{"compound": "cubic Cs2HgAlBr6 (cesium mercury aluminum bromide)", "space_group": "Fm-3m, no. 225", "method": "r2SCAN+rVV10, from the Fermi surface", "average plasma frequency [eV]": 2.06}
{"compound": "hexagonal KZnP (potassium zinc phosphide)", "space_group": "P63/mmc, no. 194", "method": "a model fitted to full electron-phonon transport (PBEsol, on bands fitted to HSE06's)", "peak n-type power factor (PF) [μW/(cm K²)]": 6}
{"compound": "CaIn2P2", "space_group": "P63/mmc", "method": "phonons at Γ and the response to a field (r2SCAN)", "low-frequency dielectric constant used as input to AMSET": 17.1, "ħω_po [meV]": 39}
{"compound": "orthorhombic TmCoSi2 (thulium cobalt silicide)", "space_group": "Cmcm, no. 63", "method": "r2SCAN meta-GGA", "resistivity–mean free path product [10⁻¹⁶ Ω m²]": 12.5, "ρλ figure of merit along the optimum axis [10⁻¹⁶ Ω m²]": 8.3, "ρλ figure of merit along the least favorable axis [10⁻¹⁶ Ω m²]": 34.3, "transport spin polarisation Pt (negative for minority spin) [%]": 0.00}
{"compound": "monoclinic Na4Cu3FeO8 (sodium copper iron oxide)", "space_group": "P2/m, no. 10", "method": "r2SCANh", "remark": "the magnetic order is undecided", "largest local moment [μB]": 3.07, "saturation magnetisation μ_0M_s [T]": 0.00, "energetic preference for ferromagnetism over the lowest-lying alternative ordering [meV per magnetic atom]": -1}
{"compound": "alpha-CaZn2(PO4)2", "method": "r2SCAN meta-GGA", "calculated band-gap energy [eV]": 4.61}
{"compound": "hexagonal intermetallic MoCo3", "space_group": "P-6m2, no. 187", "system": "(11-21)-oriented surface", "method": "r2SCAN meta-GGA", "surface energy per unit area [J/m²]": 2.13}
{"compound": "orthorhombic TiNbB (titanium niobium boride)", "space_group": "Cmcm, no. 63", "method": "PBEsol with the coupling to phonons", "electronic heat capacity coefficient γel [mJ/(mol K²)]": 9.57}
{"compound": "tetragonal Ba2AgScO4 (barium silver scandium oxide)", "space_group": "P4/mmm, no. 123", "method": "HSE06 hybrid DFT", "volume [Å³/atom]": 17.9}
{"compound": "monoclinic As2 Gd3 Te1", "space_group": "C2/m, no. 12", "system": "temperature: 300, mass of: As, mass: 127.6", "method": "Boltzmann equation in r2SCAN, with As's mass set to 127.6", "remark": "without scattering by electrons or spins; metallic, and in good metals electrons carry most of the heat; the lattice part leaves out scattering by electrons, so may be too high", "orientation-averaged phonon thermal conductivity at 300 K from the Boltzmann transport equation using r²SCAN and a modified mass for one element [W/m·K]": 10.21, "largest principal value of the r2SCAN BTE lattice thermal conductivity tensor at 300 K with the mass of one element artificially altered [W/m·K]": 11.10, "smallest principal component of the lattice thermal conductivity tensor at 300 K from the Boltzmann transport equation with r²SCAN and a modified mass for one element [W/m·K]": 9.42, "lattice thermal conductivity anisotropy κ_max/κ_min at 300 K with one element's mass changed (BTE, r2SCAN)": 1.18, "isotopically pure average lattice thermal conductivity at 300 K (r2SCAN, BTE, one element's mass changed) [W/m·K]": 10.49, "BTE-calculated LTC along the a axis at 300 K using r2SCAN with one element assigned a different mass [W/m·K]": 10.88}
{"compound": "cubic intermetallic Fe7Pt", "space_group": "Im-3m, no. 229", "method": "r2SCAN+DMFT at 600 K with a fixed double counting", "visible light transmittance of a 10 nm metal film (DMFT) [%]": 19, "calculated paramagnetic-state gap in the dynamical mean-field theory calculation of optical properties [eV]": 0.0, "DMFT optical conductivity integrated up to 0.5 eV, normalized to the band-structure value [%]": 60, "DMFT absorption coefficient at 5000 nm [per μm]": 37.2, "DMFT-calculated reflectivity R at λ = 5000 nm [%]": 88, "flat-surface solar absorptivity calculated by DMFT [%]": 29.3}
{"compound": "rhombohedral TbBr (terbium bromide)", "space_group": "R-3m, no. 166", "method": "optB86b-vdW", "formation energy [eV/atom]": -1.24}
{"compound": "orthorhombic MgZn2S3 (magnesium zinc sulfide)", "space_group": "Cmc21, no. 36", "method": "Boltzmann equation in r2SCAN", "relative coherence contribution to the lattice thermal conductivity at 300 K (BTE, r2SCAN) [%]": 0.90, "lattice thermal conductivity anisotropy ratio κ_max/κ_min at 300 K (BTE, r2SCAN)": 1.16, "lattice contribution to the thermal conductivity along the least conducting axis at 300 K, calculated by solving the BTE with the r²SCAN functional [W/m·K]": 14.50, "average phonon linewidth-to-frequency ratio at 300 K from the Boltzmann transport equation with r2SCAN [%]": 1.33, "r2SCAN direction-averaged lattice thermal conductivity κL at 300 K [W/m·K]": 15.6}
{"compound": "cubic C1 N3 Ti4", "space_group": "Pm-3m, no. 221", "method": "DFT (PBEsol)", "electron-phonon-coupling-weighted log-average phonon energy [meV]": 38.6, "clean-limit London penetration depth [nm]": 37, "ξ0 (clean limit) [nm]": 165, "Fermi-surface variation of the superconducting energy gap Δ [%]": 54, "product λ⟨ω²⟩ of EPC constant and mean square phonon frequency [meV²]": 1160}
{"compound": "MgSc2O4", "space_group": "Imma", "method": "r2SCAN+rVV10", "net spin moment [μB per atom]": 0.00}
{"compound": "β-CdIn2Se4", "space_group": "I-4, no. 82", "method": "HSE06 with spin-orbit coupling where it matters, at 300 K", "electron density-of-states effective mass (HSE06) [m_e]": 0.15}